DFT results

Formula & Case & Theory & Remark & ΔE_ads (negative means binding) [eV] \\
\hline
SiH3(NMe2) adsorbed on α-cristobalite SiO2(101) with 4.9 Si-CH3 per nm² & coverage 0.61 per nm², intact & rev-vdW-DF2//r2SCAN+rVV10 & not checked against measurements & -0.32 \\